With r²SCAN+D3(BJ), we obtain for AuBr (space group P42/ncm) a c33 of 21.86 GPa, a c44 of 9.22 GPa and a νH of 0.321.